* TiN(001)–monoclinic HfO$_2$(010)–TiN(001) sandwich structure, Ti atom (bonded to 1 H at 1.71 Å and 6 N at 2.11 to 2.17 Å; bonded to the added H; 2.1 Å into the electrode from the electrode's outer plane) at interstitial H (3.1 Å into the electrode from the electrode's outer plane) in a stack: r2SCAN ΔSCF (remark: atoms' shifts narrowly missed their lab check; one small model of the interface; the stack has a lower, rebuilt form) Ti 2p3/2 binding energy relative to the Fermi level, calibrated to one measured line 454.87 eV, Ti 2p binding energy shift with respect to the average peak position within the electrode without the defect -0.23 eV
* pristine C54 TiSi$_2$(001), surface Ti atom (bonded to H and 8 Si; level with the adsorbate-free surface's top heavy atom) beside reacted GeH4 (split into GeH3 (on Si and Ti) and H (on Si and Ti)), at a coverage of 0.64/nm²: r2SCAN ΔSCF on r2SCAN+rVV10 geometries (remark: its lab check passed, but had no case like this; the thin slab distorts; the surface is metastable, as it has a lower form; its calibration, in a metal, may not carry over; other products may be lower) Ti 2p3/2 binding energy (referenced to the Fermi level, calibrated to one measured line) 453.89 eV
* bare TiN(100), surface Ti atom (bonded to 5 N, and to 2 C of the adsorbate; 0.3 Å above the adsorbate-free surface's top heavy atom) beside intact adsorbed tricarbonyl(2,3-dimethylbutadiene)ruthenium, coverage 0.86 per nm²: PBEsol ΔSCF on r2SCAN+rVV10 geometries (remark: its lab check passed, but had no case like this; its calibration, in a metal, may not carry over) Ti 2p3/2 binding energy (referenced to the Fermi level, calibrated to one measured line) 454.88 eV
* hydroxyl-covered anatase TiO$_2$(001) with a terminal OH density of 4.7 × 10¹⁴ cm⁻², surface Ti atom (bonded to 4 O, and to N of the adsorbate; 1.5 Å below the adsorbate-free surface's top heavy atom) beside the adsorbed product of the step OH* + aniline → NHPh* + H2O, at a coverage of 0.78/nm²: r2SCAN ΔSCF on r2SCAN+rVV10 geometries (remark: the real surface's full reconstruction is left out; its calibration, in a metal, may not carry over; the product may have lower forms; less sure for a transition metal in a compound) E$_B$(Ti 2p3/2) (adsorbate-free surface E$_{vac}$ = 0, calibrated to one experimental line) 462.37 eV